[r2SCAN] Heusler PrAg2In, (311) face: E_vac − EF = 3.61 eV
[r2SCAN] Mo2O3 (C2/m): net magnetic moment μ = 0.00 μ_B/atom
[Boltzmann equation in r2SCAN, with N's mass set to 30.6] Sr3GeN3 (R-3), temperature: 300, mass of: N, mass: 30.6: average lattice thermal conductivity at 300 K (BTE, r2SCAN) with the atomic mass of one element changed = 3.73 W/m-K, largest principal value of the r2SCAN BTE lattice thermal conductivity tensor at 300 K with the mass of one element artificially altered = 3.85 W/m-K, lowest directional κL at 300 K (r2SCAN, phonon BTE, mass of one element altered) = 3.51 W/m-K, r2SCAN-BTE phonon thermal conductivity anisotropy factor (highest/lowest direction) at 300 K after changing the atomic mass of one element = 1.10, direction-averaged κL at 300 K without isotope scattering (r2SCAN phonon BTE, modified atomic mass for one element) = 3.75 W/m-K, average frequency-normalised phonon broadening at 300 K from Boltzmann transport in r2SCAN with a modified mass for one element = 1.85 %
[r2SCAN] Sr2Rh2Cu15 (R-3m), (10-11) face: E_vac − EF = 3.29 eV